Calculated properties

Task: estimate the r2SCAN+rVV10 result for Ba8Pt3Cu (R-3m).
Answer: volume-specific absorption cross-section σ_abs/V of a small sphere in H₂O (400–700 nm) 37 μm²/μm³ and volume-specific absorption cross-section σ_abs/V of a small sphere in H₂O (700–1350 nm) 10 μm²/μm³

Q: What does DFT-r2SCAN give for pyrite-type PdAs2?
A: The ε2^inter(3 eV) is 26 and the ε2^inter(5 eV) is 8.7.

Task: estimate the DFT-HSE06 result for Rb3TlF7 (Cm).
Answer: calculated band gap in one spin channel 5.93 eV

Task: estimate the DFT-r2SCAN result for Ba2PdGa3 (Pmm2).
Answer: Drude plasma frequency 2.94 eV, RMS Fermi velocity 5.64 ×10⁵ m/s, ρ0 × λ 36.3 ×10⁻¹⁶ Ω m², minimum plasma energy ħω_p 0.71 eV, plasma frequency along the direction where it is highest 3.78 eV and ρλ along the most favorable axis 20.6 ×10⁻¹⁶ Ω m²

Task: estimate the DFT-r2SCAN result for Ru2B3 (P63/mmc).
Answer: ε2^inter(0.5 eV) 15, ε2^inter(0.75 eV) 12, ε2^inter(1 eV) 9.7, ε2^inter(1.25 eV) 16, ε2^inter(1.5 eV) 16 and ε2^inter(2 eV) 11

Task: estimate the r2SCAN+rVV10 result for CsBiSe2 (R-3m).
Answer: closest Bi–Se contact distance 2.97 Å and closest Cs–Se contact distance 3.56 Å

Task: estimate the DFT-r2SCAN result for Ti3GaC (Cmcm).
Answer: formation enthalpy -0.76 eV atom⁻¹

Q: What does r2SCAN+rVV10 give for SrAsS3 (P21/c)?
A: The B0 is 33 GPa.

Task: estimate the DFT-r2SCAN result for Zr6RuZn (I4/mmm) (remark: metallic, and in good metals electrons carry most of the heat).
Answer: bulk-to-shear modulus ratio 2.39, longitudinal wave speed cL 4.94 km/s, shear sound velocity 2.56 km/s, Debye sound velocity vD 2.86 km/s, TD 312 K and minimum lattice thermal conductivity 0.75 W/(m K)

Task: estimate the DFT-HSE06 result for Gd2NBr2 (P-3m1).
Answer: calculated band-gap energy 0.00 eV

Task: estimate the DFT-r2SCAN result for Zr4GaGe7 (I-4m2).
Answer: electronic DOS at the Fermi energy 0.23 per eV per atom

Task: estimate the DFT-r2SCAN result for K2HoPuO6 (Fm-3m).
Answer: V/N 15.1 Å^3/atom

Q: What does r2SCAN+rVV10 shifted to the HSE06 gap give for Sr2CdI6 (P-31m)?
A: The photon energy hν at the 1 per micron onset of direct absorption is 3.68 eV, the calculated energy difference ΔE (absorption onset minus band gap) is 0.27 eV, the photon energy hν at the 10 per micron onset of direct absorption is 4.04 eV, the direct absorption coefficient at 589 nm is 0.00 per μm and the ideal solar conversion efficiency of a 0.5 micron thick PV cell without phonon-assisted absorption is 0.9 %.

Task: estimate the DFT-r2SCAN result for Li4Pt3Si (R32).
Answer: Vzz(Si) 1.69 ×10²¹ V/m² and η of the EFG at Si 0.00

Task: estimate the r2SCAN shifted to the HSE06 gap result for CaInAlF6 (P312).
Answer: ordinary-ray index of refraction at a wavelength of 589 nm 1.57 and refractive index at 589 nm for light polarized along c 1.55

Task: estimate the DFT-r2SCAN result for Y2Mg3Co2 (Cmmm).
Answer: calculated band-gap energy 0.00 eV

Task: estimate the r2SCAN+U+rVV10 result for TlCrH2Cl8 (P-1).
Answer: formation enthalpy -0.91 eV atom⁻¹

Q: What does r2SCAN+rVV10 give for K2CuBr4 (P4/mmm)?
A: The V/N is 32.8 Å^3/atom.

Task: estimate the DFT-r2SCAN result for Fe2HfSb (P63/mmc).
Answer: DOS(EF) (with SOC) 0.55 per eV per atom

Q: What does DFT-r2SCAN give for La3Cu3Zn8 (Immm)?
A: The electronic DOS at the Fermi energy is 0.54 per eV per atom.

Task: estimate the DFT-r2SCAN result for La2Pd3GeSi4 (P-4m2).
Answer: volume-specific absorption cross-section σ_abs/V of a small sphere in H₂O (400–700 nm) 16 μm²/μm³ and volume-specific absorption cross-section σ_abs/V of a small sphere in H₂O (700–1350 nm) 5.7 μm²/μm³

Task: estimate the DFT-r2SCAN result for LaAgBiO (P4/nmm).
Answer: second-order elastic constant C11 86.5 GPa, second-order elastic constant C12 72.9 GPa, second-order elastic constant C13 44.7 GPa, second-order elastic constant C33 72.1 GPa, second-order elastic constant C44 32.0 GPa and second-order elastic constant C66 44.2 GPa

Task: estimate the DFT-r2SCAN result for BaRuGa2Al (P4/mmm).
Answer: unscreened Drude plasma energy 2.94 eV, minimum unscreened plasma energy over polarizations 2.89 eV, lowest plasmon energy 12.48 eV, solar absorptivity of the opaque material 59 %, daylight transmission at 10 nm thickness 27 % and bandwidth of hyperbolic dispersion 0.00 eV

Task: estimate the DFT-r2SCAN result for FeCo4 (I4/mmm).
Answer: B0 201 GPa

Q: What does DFT-r2SCAN give for BaCaAu2Al2 (P-3m1)?
A: The ρλ product along the least favorable axis is 116 ×10⁻¹⁶ Ω m².

Task: estimate the DFT-r2SCAN result for CrPt8 (I4/mmm).
Answer: d ln μ/d ln V of the magnetic moment μ 2.05 and B 256 GPa

Task: estimate the DFT-r2SCAN result for Pd4Au2Bi3 (C2/m).
Answer: unscreened Drude plasma energy 4.02 eV, minimum unscreened plasma energy over polarizations 3.53 eV, localised surface plasmon Q factor (−ε1/ε2) for 633 nm light 0.34, solar absorptivity of the opaque material 36 %, daylight transmission at 10 nm thickness 21 % and bandwidth of hyperbolic dispersion 0.00 eV

Task: estimate the r2SCAN+rVV10 result for CsAgPuCl6 (P-31c).
Answer: formation enthalpy -1.87 eV atom⁻¹

Q: What does DFT-r2SCAN give for HfZrZn (Fmmm)?
A: The Fermi-level DOS projected onto Hf 5d orbitals (per eV per Hf atom) is 0.94, the Fermi-level DOS projected onto Zr 4d orbitals (per eV per Zr atom) is 0.89 and the Fermi-level DOS projected onto Zn 3d orbitals (per eV per Zn atom) is 0.013.

Q: What does DFT-r2SCAN give for SrSc4Cu5 (P4/mmm)?
A: The unscreened Drude plasma energy is 4.33 eV, the minimum unscreened plasma energy over polarizations is 2.71 eV, the lowest plasmon energy is 12.27 eV, the localised surface plasmon Q factor (−ε1/ε2) for 633 nm light is 0.33, the solar absorptivity of the opaque material is 40 % and the daylight transmission at 10 nm thickness is 50 %.

Task: estimate the DFT-r2SCAN result for LaMg7 (P-6m2).
Answer: ε2^inter(0.5 eV) 146, ε2^inter(0.75 eV) 70, ε2^inter(1 eV) 49, ε2^inter(1.25 eV) 39, ε2^inter(1.5 eV) 33 and ε2^inter(2 eV) 16

Q: What does DFT-r2SCAN give for RbCa(CO3)F (P-6m2)?
A: The closest C–O contact distance is 1.28 Å, the closest Ca–F contact distance is 2.29 Å and the closest Rb–O contact distance is 2.84 Å.